Computed values

When the ordered W0.5Mo0.5Ge (11-20) surface [P-6m2] (7.9 Å thin film) is calculated with PBEsol, the calculated band gap is 0.00 eV. When the Au_Cu defect in IrCuZn6 [Pmm2] (1 out of 4) is calculated with r2SCAN, the density of states within about 0.4 eV of the Fermi level is 0.279 states/eV per atom. When the neutral V_Zr defect in Sc3ZrO [Pm-3m] (40-atom supercell, elemental reference states) is calculated with LDA (remark: doubtful: it includes the strain energy of another functional's geometry), the formation energy is 1.04 eV. When the C_N defect (next to 2 Nb, 1 Ti and 3 W) in TiNbW2N4 [Amm2] (1 out of 12) is calculated with PBEsol, the substitution energy is 0.56 eV. We ran r²SCAN+rVV10 on the (10-11) surface of Co2AgSn4 [R-3m] (7.1 Å film) (remark: doubtful: it includes the strain energy of another functional's geometry) and found that its surface energy is 1.13 J/m². We ran HSE06 on the (001) surface of Ta3Nb2C5 [Immm] (15.7 Å film) (remark: doubtful: it includes the strain energy of another functional's geometry) and found that its surface energy is 3.68 J/m². We ran r2SCAN on the Mo_W defect in WTi2SiC4 [P3m1] (1 out of 4) and found that its density of states within about 0.4 eV of the Fermi level is 0.326 states/eV per atom. When the (100) surface of CdHg4Te5 [I-4m2] (4.6 Å film) is calculated with r2SCAN, the calculated smallest direct gap is 1.599 eV. In the lab, bulk Hg0.8Cd0.2Te (alloy, F-43m) shows a band gap of 0.16 eV (298 K, optical absorption). We ran r2SCAN on the Ta_Nb defect in TiNbWO8 [Amm2] (1 out of 4) and found that its density of states within about 0.4 eV of the Fermi level is 0.249 states/eV per atom, its spin polarisation near the Fermi level is -50.55 %, its net spin moment of the cell is 3.992 μB and its largest spin moment on one atom is 0.571 μB. We ran BLYP on the Ge_As defect in CuAsSe [Pnma] (1 out of 8) and found that its density of states within about 0.4 eV of the Fermi level is 0.191 states/eV per atom. When a neutral Co vacancy in TiCo [Pnma] (32-atom cell) is calculated with PBEsol, the density of states within about 0.4 eV of the Fermi level is 0.872 states/eV per atom. We ran r2SCAN on Ba4TeSI2 [Cmmm] and found that its lattice constant a is 9.683 Å, its lattice constant b is 13.67 Å, its lattice constant c is 4.819 Å, its density is 5.011 g/cm³, its mean distance to the nearest neighbour is 3.341 Å and its mean distance from S to its 6 nearest neighbours is 3.271 Å. We ran LDA on the Be2ZnSe3 (010) surface [Cc] (5.6 Å thin film) (remark: doubtful: it includes the strain energy of another functional's geometry) and found that its surface energy is 0.80 J/m². We ran HSE06 on the (110) surface of MgAg8Sn2 [C2/m] (7.9 Å film) and found that its work function is 4.15 eV. We ran PBEsol+U on the MgCu2SiSe3Te (010) surface [Cm] (16.3 Å thin film) (remark: doubtful: it includes the strain energy of another functional's geometry) and found that its surface energy is 0.53 J/m². We ran r²SCAN+SOC on the TaPd2 (010) surface [Immm] (5.8 Å thin film) (remark: doubtful: it includes the strain energy of another functional's geometry) and found that its surface energy is 2.66 J/m². When the Mo_Nb defect in Nb3Cr3C [Fd-3m] (1 out of 12) is calculated with PBEsol, the density of states within about 0.4 eV of the Fermi level is 0.859 states/eV per atom. When Pt2Au [I4/mmm] is calculated with r²SCAN+SOC, the density of states within about 0.2 eV of the Fermi level is 0.992 states/eV per atom and the mean Fermi velocity is 3.749 10⁵ m/s. When the Pb_Si defect in Ir3Si [I4/mcm] (1 out of 8) is calculated with PBEsol, the substitution energy is 4.35 eV. We ran HSE06 on the neutral Hf_In defect in HfNbIn [I4mm] (27-atom supercell, elemental reference states) (remark: doubtful: it includes the strain energy of another functional's geometry) and found that its formation energy is 0.05 eV. When the (100) surface of MgAgCu2 [I4/mmm] (3.8 Å film) is calculated with HSE06, the density of states within about 0.2 eV of the Fermi level is 0.345 states/eV per atom. We ran HISS+SOC on the BeCdHgTe3 (010) surface [Cm] (4.3 Å thin film) and found that its ionization energy is 5.93 eV. When the W5Ir4Ni (101) surface [P4/mmm] (10.8 Å thin film) is calculated with r2SCAN, the density of states within about 0.2 eV of the Fermi level is 0.691 states/eV per atom. When ordered Cd0.2Hg0.4Zn0.4S [R3m] is calculated with PBEsol, the elastic constant C33 is 122.1 GPa, the elastic constant C44 is 18.07 GPa, the Poisson's ratio (Hill average) is 0.356, the longitudinal speed of sound in a polycrystal is 3.966 km/s, the transverse speed of sound in a polycrystal is 1.876 km/s and the elastic Debye temperature is 222.1 K.